First-principles data

| compound | case | method | remark | result |
|---|---|---|---|---|
| W(110) (clean surface) | H2 adsorbed on a full inhibitor layer of hexafluoroacetylacetone (enol) (bound by Hhfac → C5HO2F6* + ½ H2; 2.0 per nm²), 1.48 nm² surface unit cell | transition-state theory on rev-vdW-DF2//r2SCAN+rVV10 | r2SCAN+rVV10 missed its lab check on layers' densities and losses; the adsorbed molecule has a nearly broken bond | Arrhenius activation energy of molecular desorption (250 °C) 0.44 eV; log10 of the rate constant of molecular desorption in s⁻¹ (150 °C) 9.9; log10 of the rate constant of molecular desorption in s⁻¹ (250 °C) 10.9; log10 of the rate constant of molecular desorption in s⁻¹ (350 °C) 11.6; log10 of the rate constant of molecular desorption in s⁻¹ (450 °C) 12.1 |
| amorphous HfO2 with 6.7 OH per 100 Å² of surface | (tert-butyl)phosphine adsorbed, 1.19 nm² surface unit cell | transition-state theory on ωB97M-V//r2SCAN+rVV10 | not checked against measurements; one patch of a glass that a learned potential made | Arrhenius activation energy of molecular desorption (250 °C) 0.95 eV; log10 of the rate constant of molecular desorption in s⁻¹ (150 °C) 5.6; log10 of the rate constant of molecular desorption in s⁻¹ (250 °C) 7.8; log10 of the rate constant of molecular desorption in s⁻¹ (350 °C) 9.2; log10 of the rate constant of molecular desorption in s⁻¹ (450 °C) 10.3 |
| TiN (100), bare | SiH3(NSi2H6) adsorbed, 1.16 nm² surface unit cell | transition-state theory on rev-vdW-DF2//r2SCAN+rVV10 | not checked against measurements | Arrhenius activation energy of molecular desorption (250 °C) 1.49 eV; log10 of the rate constant of molecular desorption in s⁻¹ (150 °C) 3.0; log10 of the rate constant of molecular desorption in s⁻¹ (250 °C) 6.4; log10 of the rate constant of molecular desorption in s⁻¹ (350 °C) 8.6; log10 of the rate constant of molecular desorption in s⁻¹ (450 °C) 10.3 |
| amorphous SiO2 with 4.1 OH per 100 Å² of surface | MoF6 adsorbed on a full inhibitor layer of bis(dimethylamino)dimethylsilane (bound by SiMe2(NMe2)2 + H* → SiC4H12N* + C2H7N; 2.1 per nm²), 1.45 nm² surface unit cell | transition-state theory on HSE06-D3(BJ)//r2SCAN+rVV10 | not checked against measurements; its electronic state is in doubt; one patch of a glass that a learned potential made; the slab has a lower form; with estimated vibrations | Arrhenius activation energy of molecular desorption (400 °C) 0.36 eV; log10 of the rate constant of molecular desorption in s⁻¹ (250 °C) 11.8; log10 of the rate constant of molecular desorption in s⁻¹ (400 °C) 12.6; log10 of the rate constant of molecular desorption in s⁻¹ (550 °C) 13.1 |
| amorphous Si3N4 with surface densities of 4.3 NH2 and 4.3 NH per nm² | aniline adsorbed, 1.16 nm² surface unit cell | transition-state theory on rev-vdW-DF2//r2SCAN+rVV10 | not checked against measurements; one patch of a glass that a learned potential made; the reference surface relaxed to a lower form; the slab has a lower form | Arrhenius activation energy of molecular desorption (250 °C) 0.71 eV; log10 of the rate constant of molecular desorption in s⁻¹ (150 °C) 8.7; log10 of the rate constant of molecular desorption in s⁻¹ (250 °C) 10.3; log10 of the rate constant of molecular desorption in s⁻¹ (350 °C) 11.4; log10 of the rate constant of molecular desorption in s⁻¹ (450 °C) 12.1 |
| Ru(0001) (clean surface) | tetrakis(tert-butoxo)hafnium adsorbed on a full inhibitor layer of acetylacetone (enol) (bound by Hacac → C5H7O2* + ½ H2; 2.5 per nm²), less one molecule per cell,, 1.57 nm² surface unit cell | transition-state theory on rev-vdW-DF2//r2SCAN+rVV10 | not checked against measurements; with estimated vibrations | Arrhenius activation energy of molecular desorption (250 °C) 0.94 eV; log10 of the rate constant of molecular desorption in s⁻¹ (150 °C) 9.6; log10 of the rate constant of molecular desorption in s⁻¹ (250 °C) 11.8 |
| amorphous Al2O3 with 7.2 OH per nm² | Mo(CO)6 adsorbed on a full inhibitor layer of butyl(dimethylamino)dimethylsilane (bound by SiMe2(nBu)(NMe2) + H* → SiC6H15* + C2H7N; 2.7 per nm²), 1.11 nm² cell | transition-state theory on r2SCAN+rVV10 | not checked against measurements; one patch of a glass that a learned potential made; the slab has a lower form; with estimated vibrations | Arrhenius activation energy of molecular desorption (250 °C) 0.37 eV; log10 of the prefactor of molecular desorption in s⁻¹ (250 °C) 16.4; log10 of the rate constant of molecular desorption in s⁻¹ (150 °C) 12.0; log10 of the rate constant of molecular desorption in s⁻¹ (250 °C) 12.9 |
| bare Cu(111) | tetraisopropoxohafnium adsorbed on a full inhibitor layer of acetylacetone (enol) (bound by Hacac → C5H7O2* + ½ H2; 2.7 per nm²), 1.48 nm² cell | transition-state theory on optB88-vdW//r2SCAN+rVV10 | not checked against measurements; the inhibitors move aside, over an unknown barrier; with estimated vibrations | Arrhenius activation energy of molecular desorption (250 °C) 1.27 eV; log10 of the rate constant of molecular desorption in s⁻¹ (150 °C) 5.9; log10 of the rate constant of molecular desorption in s⁻¹ (250 °C) 8.8; log10 of the rate constant of molecular desorption in s⁻¹ (350 °C) 10.7 |
| bare Mo(110) | MoCl5 adsorbed on a full inhibitor layer of benzaldehyde (bound by benzaldehyde → C7H5O* + ½ H2; 2.0 per nm²), 1.54 nm² cell | transition-state theory on rev-vdW-DF2//r2SCAN+rVV10 | not checked against measurements; with estimated vibrations | Arrhenius activation energy of molecular desorption (400 °C) 2.14 eV; log10 of the rate constant of molecular desorption in s⁻¹ (250 °C) -2.6; log10 of the rate constant of molecular desorption in s⁻¹ (400 °C) 2.0; log10 of the rate constant of molecular desorption in s⁻¹ (550 °C) 4.9 |